HSE06 gives Y2ScAu2(1 0 0) (P4/mbm) (slab thickness = 11.9 Å) a calculated band gap of 0.00 eV.
PBEsol gives a Eu substitutional on Sr in Sr4BiP2 (I-42d) (1-in-16 replacement) a lattice constant a of 9.465 Å, a lattice constant c of 9.361 Å, a mean distance from the doped site to its 8 nearest neighbours of 3.269 Å and a change in volume per atom of -0.741 %.
r²SCAN gives the (110) surface of TiTaNbRu3 (P4mm) (8.6 Å film) a work function of 4.68 eV.
LDA gives neutral interstitial H in Cs2BeO2 (C2/m) (30-atom supercell) (remark: doubtful) a net spin moment of the cell of 0.000 μB and a largest spin moment on one atom of 0.000 μB.
r²SCAN gives a neutral P vacancy in Al5N4P (I-4m2) (50-atom cell) a density of states within about 0.4 eV of the Fermi level of 0.121 states/eV per atom.
PET-MAD-S 1.6 (machine-learned potential) gives Pb2CGe (R3m) a volume of 25.3 Å³/atom.
PET-OMat-S (machine-learned potential) gives Sc2Rh4ZnSn(10-10) (R-3m) (slab thickness = 6.4 Å) a surface energy of 1.66 J/m2.
HSE12s predicts that BaMgGe(1 1 0) (P213) (slab thickness = 10.2 Å) has an ionization potential of 2.53 eV.
r²SCAN predicts that neutral interstitial O in Nb2PtSi2 (C2/m) (30-atom cell, chemical potentials of the pure elements) has a formation energy of -1.59 eV.
PET-MAD-S 1.6 (machine-learned potential) gives RuPdAs (F-43m) a volume of 15.8 Å³/atom.
r²SCAN+rVV10 predicts that ordered CdS0.2Se0.8(1 0 0) (I-4m2) (slab thickness = 6.4 Å) has an ionization potential of 5.87 eV.
optB88-vdW predicts that NaSrAs(1 1 0) (F-43m) (slab thickness = 15.1 Å) has an electron affinity of 2.96 eV.
PBEsol+DMFT gives MnGa3(1 0 0) (P42/mnm) (slab thickness = 6.2 Å) a calculated band gap of 0.00 eV.
HSE06 predicts that a Sb substitutional on As in Zr5Pb3As (P63/mcm) (1-in-4 replacement) has a substitution energy of 1.55 eV.
LDA gives alpha-manganese sulfide (Fm-3m) a density of states within about 0.4 eV of the Fermi level of 0.757 states/eV per atom, a spin polarisation near the Fermi level of -30.23 % and a largest spin moment on one atom of 3.495 μB. Measurements on it find an ordered moment of 5 μB (α, for Mn, 4.2 K).
r²SCAN0 predicts that Ba4CrCuF12 (C2/m) has a largest spin moment on one atom of 2.879 μB.
BEEF-vdW predicts that Ca2PdAu(1 1 0) (Fm-3m) (slab thickness = 12.5 Å) has a work function of 3.07 eV.
PET-OMat-S (machine-learned potential) gives Ti2Co3Al (Cmmm) a lowest optical phonon at the zone centre (negative if imaginary) of 145.9 cm⁻¹.
LDA gives a Se substitutional on Te (next to 6 Te) in PbTe3 (P4/nmm) (1-in-24 replacement) (remark: doubtful: it includes the strain energy of another functional's geometry) a substitution energy of 0.18 eV.
LDA gives a 2D form of ordered Hf0.75Zr0.25S2 (R-3m) (1-layer) (remark: doubtful: it includes the strain energy of another functional's geometry) a formation energy of -1.65 eV/atom.
MACE-MPA-0 (machine-learned potential) predicts that Cl substituting for Te (site 1 of 3) in a sheet of W2SeTe3 (1 in 18) has a substitution energy of -0.13 eV.
r²SCAN gives Zr4CO (P2/m) a volume of 16.7 Å³/atom.
r²SCAN predicts that neutral Al on the Li site in Rb2LiAlH6 (P-3m1) (60-atom cell, chemical potentials of the pure elements) has a formation energy of 3.37 eV.
HSE06 gives ordered Ba0.5Sr0.25Ca0.25(11-20) (R3m) (slab thickness = 8.3 Å) a calculated band gap of 0.00 eV.
TM predicts that a Cd substitutional on In (site 2 of 3) in In5Se6 (C2/m) (1-in-15 replacement) has a density of states within about 0.4 eV of the Fermi level of 0.237 states/eV per atom.
r²SCAN gives SrIn5 (F-43m) a lattice constant a of 8.811 Å.
N12-SX gives Mg2CdHf3N6 (P31m) a hole mass (harmonic mean over directions) of 0.541 m_e.
HSE06 predicts that Sn substituting for As (next to 1 As and 5 In) in InGaAs2 (Amm2) (1 in 24) has a density of states within about 0.4 eV of the Fermi level of 0.260 states/eV per atom.
HISS predicts that RuRh2(0 0 1) (I4/mmm) (slab thickness = 5.7 Å) has a density of states within about 0.2 eV of the Fermi level of 0.696 states/eV per atom.
r²SCAN predicts that a Nb substitutional on Ta in Ta4AlSi (P4/mcc) (1-in-16 replacement) has a density of states within about 0.4 eV of the Fermi level of 0.556 states/eV per atom.
r²SCAN predicts that a Cd substitutional on Al in BiAlO3 (P4mm) (1-in-8 replacement) (remark: doubtful) has a substitution energy of 6.95 eV.
PBEsol gives neutral Se on the Cu site in CuGePSe (R3m) (28-atom supercell) a density of states within about 0.4 eV of the Fermi level of 0.326 states/eV per atom.